Relaxed structures from a DFT study of these cases:
- dichlorodimethylsilane adsorbed on amorphous HfO2 with 6.7 OH per nm²
- the reaction SiMe2Cl2 → SiC2H6Cl* + Cl* (SiMe2Cl2 = dichlorodimethylsilane) on amorphous HfO2 with 6.7 OH per nm²
- the reaction SiMe2Cl2 → SiMe2Cl* + Cl* (SiMe2Cl2 = dichlorodimethylsilane) on amorphous HfO2 with 6.7 OH per nm²
- the reaction O-H* + SiMe2Cl2 → O-SiMe2Cl* + HCl (SiMe2Cl2 = dichlorodimethylsilane) on amorphous HfO2 with 6.7 OH per nm²

They can include metastable forms and reference structures, such as a clean host or a free molecule. Learned potentials proposed many of the starting structures, and made any amorphous part.

A slab (C2ClH19Hf28O63Si), relaxed in r2SCAN+rVV10 with the first 49 atoms held:
114
Lattice="11.0452 0 0 -0.3012 10.8186 0 0 0 32.5" pbc="T T F"
H 3.936 6.808 6
O 4.146 7.474 6.655
H 0.503 1.544 7.021
H 2.618 3.776 7.006
O 1.034 0.885 7.479
O 1.971 3.436 7.627
H 6.892 8.544 7.691
O 1.544 9.102 7.87
O 9.528 8.735 8.066
Hf 3.057 7.979 8.209
H 4.377 10.627 8.22
O 2.018 6.307 8.3
O 4.565 9.685 8.312
O 6.901 8.256 8.61
Hf -0.088 9.996 8.558
O 10.165 4.413 8.75
Hf 2.333 1.742 8.914
O 4.261 1.958 8.916
Hf 1.026 4.792 8.981
H 6.879 6.044 8.958
O 9.872 0.572 9.287
O 6.962 5.309 9.578
O 7.57 2.533 9.751
Hf 8.725 8.243 9.782
O 1.72 0.124 9.932
Hf 5.617 9.168 10.042
O 1.548 3.061 10.13
Hf 8.717 4.309 10.109
O 3.958 7.954 10.117
Hf 5.618 2.347 10.356
O 9.403 6.454 10.39
O 10.53 9.066 10.431
O 5.564 0.263 10.567
Hf 8.797 1.012 10.78
O 7.66 9.826 10.836
O 0.983 5.385 10.872
O 5.046 4.194 10.951
O 6.887 7.56 10.973
O 9.74 2.813 11.216
Hf 6.206 5.764 11.69
O 1.466 8.172 11.661
Hf 0.732 10.249 11.7
Hf -0.152 6.857 11.828
Hf 0.517 3.438 11.92
O 7.726 4.499 11.956
O 4.279 2.08 12.061
O 6.846 1.814 12.203
Hf 3.387 7.977 12.179
O 5.192 9.052 12.168
O 9.957 0.166 12.264
O 0.983 1.478 12.338
O 4.176 6.115 12.333
O 2.794 10.181 12.549
Hf 5.151 0.299 12.634
O 10.293 5.038 12.592
Hf 7.385 8.694 12.745
Hf 4.034 3.997 12.786
O 9.409 8.095 12.791
O 2.088 3.895 13.15
O 6.745 6.883 13.468
O 6.696 10.461 13.48
Hf 7.478 3.132 13.6
O 5.785 4.269 13.618
O 0.449 9.906 13.727
O 0.397 6.866 13.914
Hf 10.79 1.065 13.988
O -0.067 3.155 14.216
O 3.015 8.112 14.244
O 8.861 1.735 14.265
O 4.448 0.114 14.535
Hf 10.238 5.151 14.577
Hf 10.158 8.603 14.747
O 8.283 4.715 14.808
O 7.933 8.758 14.833
Hf 2.247 10.083 14.762
H 5.761 4.927 14.94
O 3.195 5.213 15.022
Hf 7.908 0.139 15.131
O 1.57 1.225 15.067
O 6.556 1.867 15.063
Hf 1.864 3.332 15.145
O 3.902 2.859 15.198
Hf 7.455 6.66 15.371
Hf 1.928 6.8 15.378
O 9.621 10.522 15.389
O 9.484 6.836 15.607
O 0.749 5.039 15.82
O 5.852 5.378 15.854
O 0.986 8.628 15.857
Hf 4.909 1.36 16.05
O 3.116 10.708 16.709
O 6.244 10.753 16.722
Hf 4.18 4.702 16.835
H 6.078 9.852 17.033
O 6.97 7.556 17.111
O 2.38 3.545 17.219
O 2.933 6.47 17.18
H 2.504 10.798 17.446
O 5.075 2.828 17.553
H 1.703 4.069 17.664
H 3.121 6.907 18.014
H 9.91 8.124 18.035
H 5.475 2.875 18.423
H 8.994 9.601 18.367
O 4.747 5.405 18.608
Si 7.561 7.616 18.605
C 9.153 8.566 18.687
H 5.6 5.236 19.02
Cl 8.044 5.638 19.174
H 6.034 9.275 19.573
H 5.395 7.628 19.749
H 9.554 8.587 19.702
C 6.298 8.239 19.808
H 6.672 8.215 20.832

A slab (C2Cl2H20Hf28O63Si), relaxed in r2SCAN+rVV10 with the first 49 atoms held:
116
Lattice="11.0452 0 0 -0.3012 10.8186 0 0 0 32.5" pbc="T T F"
H 3.936 6.808 6
O 4.146 7.474 6.655
H 0.503 1.544 7.021
H 2.618 3.776 7.005
O 1.034 0.885 7.479
O 1.971 3.436 7.627
H 6.892 8.544 7.691
O 1.544 9.102 7.87
O 9.528 8.735 8.066
Hf 3.057 7.979 8.209
H 4.377 10.627 8.22
O 2.018 6.307 8.3
O 4.565 9.685 8.312
O 6.901 8.256 8.61
Hf -0.088 9.996 8.558
O 10.165 4.413 8.75
Hf 2.333 1.742 8.914
O 4.261 1.958 8.916
Hf 1.026 4.792 8.981
H 6.879 6.044 8.958
O 9.872 0.572 9.287
O 6.962 5.309 9.578
O 7.57 2.533 9.751
Hf 8.725 8.243 9.782
O 1.72 0.124 9.932
Hf 5.617 9.168 10.042
O 1.548 3.061 10.13
Hf 8.717 4.309 10.109
O 3.958 7.954 10.117
Hf 5.618 2.347 10.356
O 9.403 6.454 10.39
O 10.53 9.066 10.431
O 5.564 0.263 10.567
Hf 8.797 1.012 10.78
O 7.66 9.826 10.836
O 0.983 5.385 10.872
O 5.046 4.194 10.951
O 6.887 7.56 10.973
O 9.74 2.813 11.216
Hf 6.206 5.764 11.69
O 1.466 8.172 11.661
Hf 0.732 10.249 11.7
Hf -0.152 6.857 11.828
Hf 0.517 3.438 11.92
O 7.726 4.499 11.956
O 4.279 2.08 12.061
O 6.846 1.814 12.203
Hf 3.387 7.977 12.179
O 5.192 9.052 12.168
O 9.985 0.153 12.225
O 0.988 1.481 12.342
O 4.165 6.117 12.322
O 10.294 5.041 12.593
O 2.779 10.165 12.562
Hf 5.234 0.313 12.66
Hf 4.017 3.993 12.762
O 9.402 8.096 12.837
Hf 7.371 8.697 12.796
O 2.074 3.881 13.159
O 6.773 6.869 13.454
Hf 7.466 3.14 13.588
O 5.771 4.313 13.582
O 6.71 10.437 13.61
O 0.439 9.89 13.727
O 0.427 6.84 13.909
Hf 10.756 1.049 13.958
O 8.83 1.723 14.158
O 10.953 3.143 14.2
O 3.022 8.107 14.264
O 4.408 0.141 14.512
Hf 10.264 5.124 14.579
H 5.71 5.106 14.747
Hf 2.239 10.082 14.728
O 8.293 4.727 14.781
Hf 10.152 8.593 14.763
O 6.462 1.875 14.956
O 3.198 5.237 14.951
O 7.918 8.663 14.973
O 1.535 1.226 15.058
Hf 1.822 3.287 15.128
O 3.881 2.913 15.155
Hf 7.929 0.285 15.303
O 9.601 10.503 15.329
Hf 7.544 6.623 15.37
Hf 1.911 6.811 15.376
O 9.569 6.803 15.641
O 5.785 5.536 15.695
O 0.781 5.003 15.825
O 0.991 8.611 15.869
Hf 4.863 1.372 16.025
Hf 4.204 4.675 16.612
O 6.042 10.722 16.731
O 3.021 10.806 16.69
O 2.485 3.493 17.198
O 2.994 6.363 17.188
H 2.649 0.18 17.35
Cl 8.594 1.883 17.25
O 5.302 2.972 17.38
O 7.212 6.777 17.41
H 4.966 8.054 17.402
H 6.259 2.971 17.557
H 1.814 3.959 17.711
H 3.213 6.91 17.947
H 8.389 9.216 17.898
H 6.133 6.064 18.048
H 7.886 7.151 17.982
Si 6.08 10.045 18.227
C 4.849 8.67 18.294
H 3.846 9.099 18.294
O 5.299 5.506 18.384
C 7.813 9.619 18.737
H 5.651 4.785 18.918
H 8.329 10.515 19.078
H 4.987 8.042 19.176
H 7.808 8.884 19.547
Cl 5.675 0.633 19.594

A slab (C2Cl2H20Hf28O63Si), relaxed in r2SCAN+rVV10 with the first 49 atoms held:
116
Lattice="11.0452 0 0 -0.3012 10.8186 0 0 0 32.5" pbc="T T F"
H 3.936 6.808 6
O 4.146 7.474 6.655
H 0.503 1.544 7.021
H 2.618 3.776 7.006
O 1.034 0.885 7.479
O 1.971 3.436 7.627
H 6.892 8.544 7.691
O 1.544 9.102 7.87
O 9.528 8.735 8.066
Hf 3.057 7.979 8.209
H 4.377 10.627 8.22
O 2.018 6.307 8.3
O 4.565 9.685 8.312
O 6.901 8.256 8.61
Hf -0.088 9.996 8.558
O 10.165 4.413 8.75
Hf 2.333 1.742 8.914
O 4.261 1.958 8.916
Hf 1.026 4.792 8.981
H 6.879 6.044 8.958
O 9.872 0.572 9.287
O 6.962 5.309 9.578
O 7.57 2.533 9.751
Hf 8.725 8.243 9.782
O 1.72 0.124 9.932
Hf 5.617 9.168 10.042
O 1.548 3.061 10.13
Hf 8.717 4.309 10.109
O 3.958 7.954 10.117
Hf 5.618 2.347 10.356
O 9.403 6.454 10.39
O 10.53 9.066 10.431
O 5.564 0.263 10.567
Hf 8.797 1.012 10.78
O 7.66 9.826 10.836
O 0.983 5.385 10.872
O 5.046 4.194 10.951
O 6.887 7.56 10.973
O 9.74 2.813 11.216
Hf 6.206 5.764 11.69
O 1.466 8.172 11.661
Hf 0.732 10.249 11.7
Hf -0.152 6.857 11.828
Hf 0.517 3.438 11.92
O 7.726 4.499 11.956
O 4.279 2.08 12.061
O 6.846 1.814 12.203
Hf 3.387 7.977 12.179
O 5.192 9.052 12.168
O 9.963 0.186 12.263
O 0.999 1.492 12.352
O 4.189 6.136 12.355
Hf 5.175 0.309 12.648
O 10.286 5.047 12.593
O 2.787 10.196 12.571
Hf 4.037 3.951 12.816
O 9.412 8.126 12.811
Hf 7.387 8.676 12.761
O 2.067 4.019 13.134
O 6.833 6.848 13.482
O 6.725 10.456 13.48
Hf 7.458 3.164 13.579
O 5.794 4.353 13.62
O 0.443 9.924 13.73
O 0.406 6.861 13.91
Hf 10.772 1.077 13.989
O -0.06 3.164 14.184
O 2.998 8.114 14.25
O 8.847 1.778 14.31
O 4.493 0.045 14.558
Hf 10.257 5.152 14.58
O 3.846 2.784 14.772
O 8.289 4.745 14.764
Hf 10.155 8.633 14.752
Hf 2.253 10.096 14.756
O 6.469 1.874 14.919
H 5.64 5.154 14.883
O 7.885 8.73 14.911
Hf 7.869 0.189 15.146
O 1.526 1.238 15.086
Hf 1.866 3.343 15.086
O 3.181 5.223 15.125
Hf 7.52 6.628 15.403
Hf 1.901 6.826 15.376
O 9.578 10.533 15.377
O 9.537 6.858 15.593
O 0.765 5.006 15.84
O 5.74 5.622 15.796
Hf 4.812 1.496 15.946
O 0.973 8.654 15.855
O 3.369 0.033 16.693
O 6.527 0.157 16.744
Hf 4.186 4.905 16.905
O 2.708 3.329 17.097
O 2.936 6.65 17.186
H 6.631 8.634 17.151
O 5.349 3.122 17.257
O 6.964 7.733 17.283
H 2.704 0.21 17.365
H 6.289 3.328 17.365
H 6.393 10.677 17.656
Cl 8.032 5.274 17.808
H 2.14 3.381 17.872
H 2.964 7.071 18.048
H 9.893 8.679 18.035
H 10.207 6.958 18.332
C 9.659 7.83 18.681
O 4.478 5.455 18.794
Si 7.824 7.56 18.765
H 5.119 4.961 19.313
Cl 7.335 9.692 19.314
H 10 8.099 19.685
H 5.935 6.897 20.159
C 7.019 6.856 20.279
H 7.317 5.825 20.457
H 7.286 7.472 21.139

A slab (C2Cl2H20Hf28O63Si), relaxed in r2SCAN+rVV10 with the first 49 atoms held:
116
Lattice="11.0452 0 0 -0.3012 10.8186 0 0 0 32.5" pbc="T T F"
H 3.936 6.808 6
O 4.146 7.474 6.655
H 0.503 1.544 7.021
H 2.618 3.776 7.006
O 1.034 0.885 7.479
O 1.971 3.436 7.627
H 6.892 8.544 7.691
O 1.544 9.102 7.87
O 9.528 8.735 8.066
Hf 3.057 7.979 8.209
H 4.377 10.627 8.22
O 2.018 6.307 8.3
O 4.565 9.685 8.312
O 6.901 8.256 8.61
Hf -0.088 9.996 8.558
O 10.165 4.413 8.75
Hf 2.333 1.742 8.914
O 4.261 1.958 8.916
Hf 1.026 4.792 8.981
H 6.879 6.044 8.958
O 9.872 0.572 9.287
O 6.962 5.309 9.578
O 7.57 2.533 9.751
Hf 8.725 8.243 9.782
O 1.72 0.124 9.932
Hf 5.617 9.168 10.042
O 1.548 3.061 10.13
Hf 8.717 4.309 10.109
O 3.958 7.954 10.117
Hf 5.618 2.347 10.356
O 9.403 6.454 10.39
O 10.53 9.066 10.431
O 5.564 0.263 10.567
Hf 8.797 1.012 10.78
O 7.66 9.826 10.836
O 0.983 5.385 10.872
O 5.046 4.194 10.951
O 6.887 7.56 10.973
O 9.74 2.813 11.216
Hf 6.206 5.764 11.69
O 1.466 8.172 11.661
Hf 0.732 10.249 11.7
Hf -0.152 6.857 11.828
Hf 0.517 3.438 11.92
O 7.726 4.499 11.956
O 4.279 2.08 12.061
O 6.846 1.814 12.203
Hf 3.387 7.977 12.179
O 5.192 9.052 12.168
O 9.936 0.161 12.244
O 0.991 1.472 12.321
O 4.155 6.128 12.385
O 2.791 10.194 12.517
Hf 5.179 0.305 12.632
O 10.319 5.101 12.675
Hf 4.029 3.928 12.784
O 9.449 8.075 12.836
Hf 7.401 8.721 12.763
O 2.08 4.004 13.185
O 6.753 6.92 13.464
O 6.67 10.468 13.545
Hf 7.45 3.16 13.593
O 5.802 4.372 13.553
O 0.411 9.91 13.691
Hf 10.72 1.049 13.942
O -0.05 3.148 14.059
O 8.825 1.761 14.228
O 0.479 6.814 14.201
O 3.026 8.227 14.279
O 4.367 0.357 14.467
Hf 10.242 5.136 14.681
Hf 2.246 10.184 14.68
O 3.888 3.084 14.829
O 8.308 4.76 14.762
Hf 10.159 8.621 14.798
O 7.934 8.771 14.848
H 5.822 4.89 14.935
O 1.518 1.195 15.04
O 6.497 1.975 15.045
Hf 1.796 3.205 15.11
Hf 7.85 0.241 15.198
O 9.571 10.549 15.346
Hf 7.428 6.741 15.366
O 2.389 5.125 15.681
O 9.453 6.843 15.665
Hf 2.006 7.158 15.676
O 5.866 5.373 15.838
O 0.968 8.9 15.867
Hf 4.752 1.565 16.037
O 0.006 4.044 16.344
H 4.674 7.442 16.548
O 3.15 10.722 16.634
O 6.352 0.095 16.665
O 3.851 6.936 16.654
Hf 4.102 4.779 16.777
O 6.588 7.739 16.924
O 2.932 2.807 16.993
H 5.859 10.04 17.036
O 5.417 3.121 17.317
H 6.364 3.292 17.252
H 2.56 10.658 17.39
Cl 9.084 2.014 17.549
H 8.186 4.957 17.563
Si 10.308 3.756 17.77
H 6.369 7.308 17.756
H 2.586 2.707 17.886
Cl 1.042 6.758 17.977
C 9.04 5.022 18.244
H 9.45 6.032 18.232
O 3.814 5.037 18.682
H 0.84 2.261 18.914
H 3.238 5.772 18.928
C 0.456 3.269 19.096
H 1.278 3.985 19.162
H 8.669 4.793 19.246
H -0.049 3.24 20.063

A slab (C2Cl2H20Hf28O63Si), relaxed in r2SCAN+rVV10 with the first 49 atoms held:
116
Lattice="11.0452 0 0 -0.3012 10.8186 0 0 0 32.5" pbc="T T F"
H 3.936 6.808 6
O 4.146 7.474 6.655
H 0.503 1.544 7.021
H 2.618 3.776 7.006
O 1.034 0.885 7.479
O 1.971 3.436 7.627
H 6.892 8.544 7.691
O 1.544 9.102 7.87
O 9.528 8.735 8.066
Hf 3.057 7.979 8.209
H 4.377 10.627 8.22
O 2.018 6.307 8.3
O 4.565 9.685 8.312
O 6.901 8.256 8.61
Hf -0.088 9.996 8.558
O 10.165 4.413 8.75
Hf 2.333 1.742 8.914
O 4.261 1.958 8.916
Hf 1.026 4.792 8.981
H 6.879 6.044 8.958
O 9.872 0.572 9.287
O 6.962 5.309 9.578
O 7.57 2.533 9.751
Hf 8.725 8.243 9.782
O 1.72 0.124 9.932
Hf 5.617 9.168 10.042
O 1.548 3.061 10.13
Hf 8.717 4.309 10.109
O 3.958 7.954 10.117
Hf 5.618 2.347 10.356
O 9.403 6.454 10.39
O 10.53 9.066 10.431
O 5.564 0.263 10.567
Hf 8.797 1.012 10.78
O 7.66 9.826 10.836
O 0.983 5.385 10.872
O 5.046 4.194 10.951
O 6.887 7.56 10.973
O 9.74 2.813 11.216
Hf 6.206 5.764 11.69
O 1.466 8.172 11.661
Hf 0.732 10.249 11.7
Hf -0.152 6.857 11.828
Hf 0.517 3.438 11.92
O 7.726 4.499 11.956
O 4.279 2.08 12.061
O 6.846 1.814 12.203
Hf 3.387 7.977 12.179
O 5.192 9.052 12.168
O 9.936 0.161 12.244
O 0.991 1.472 12.321
O 4.155 6.128 12.385
O 2.791 10.194 12.517
Hf 5.179 0.305 12.632
O 10.319 5.1 12.675
Hf 4.029 3.928 12.784
O 9.449 8.075 12.836
Hf 7.401 8.721 12.763
O 2.08 4.004 13.185
O 6.753 6.921 13.464
O 6.67 10.468 13.545
Hf 7.45 3.16 13.593
O 5.802 4.372 13.553
O 0.411 9.91 13.691
Hf 10.72 1.049 13.942
O -0.05 3.148 14.059
O 8.825 1.762 14.228
O 0.478 6.814 14.201
O 3.026 8.227 14.279
O 4.367 0.357 14.467
Hf 10.241 5.137 14.681
Hf 2.246 10.184 14.681
O 3.888 3.083 14.829
O 8.308 4.761 14.762
Hf 10.159 8.621 14.798
O 7.934 8.771 14.848
H 5.822 4.889 14.936
O 1.518 1.195 15.04
O 6.497 1.975 15.045
Hf 1.796 3.205 15.11
Hf 7.85 0.241 15.198
O 9.571 10.549 15.346
Hf 7.428 6.741 15.365
O 2.389 5.125 15.681
O 9.453 6.843 15.666
Hf 2.006 7.158 15.676
O 5.866 5.373 15.838
O 0.968 8.9 15.867
Hf 4.752 1.565 16.037
O 0.004 4.044 16.344
H 4.674 7.443 16.548
O 3.15 10.723 16.634
O 6.352 0.094 16.665
O 3.851 6.936 16.653
Hf 4.102 4.78 16.777
O 6.587 7.74 16.923
O 2.932 2.808 16.993
H 5.859 10.039 17.036
O 5.417 3.121 17.317
H 6.364 3.292 17.252
H 2.56 10.658 17.391
Cl 9.083 2.013 17.548
H 8.185 4.957 17.559
Si 10.306 3.756 17.77
H 6.368 7.31 17.755
H 2.587 2.708 17.886
Cl 1.042 6.757 17.977
C 9.037 5.021 18.244
H 9.447 6.031 18.233
O 3.818 5.038 18.683
H 0.839 2.26 18.911
H 3.241 5.773 18.929
C 0.454 3.267 19.096
H 1.276 3.984 19.163
H 8.663 4.791 19.244
H -0.051 3.237 20.063
